Calculations on an isolated [110] nanowire with a diameter of 0.86 nm, made of AlNb$_{3}$ (Pm$\bar{3}$n) (24 atoms per unit cell, composition Al$_{6}$Nb$_{18}$) with PBEsol on rescaled r2SCAN geometries (remark: functionals differ widely on its moments) yield a largest atomic magnetic moment of 0.05 μB, a lowest atomic magnetic moment (negative if opposed to the largest) of 0.00 μB and a net sum of the atomic magnetic moments (per 24-atom cell) of 0.09 μB.
With r2SCAN, we obtain for a free-standing 0.44 nm thick (101) film of Al3Zr (I4/mmm) (D023 structure, 9 atomic layers, both faces Al-terminated and cut 0.49 Å above the next Al layer) (remark: the relaxation wasn't fully converged; magnetic here, unlike the bulk, perhaps spuriously; functionals differ widely on its moments) a largest atomic magnetic moment of 0.12 μB, a lowest atomic magnetic moment (negative if opposed to the largest) of 0.00 μB and a net sum of the atomic magnetic moments (per 9-atom cell) of 0.30 μB.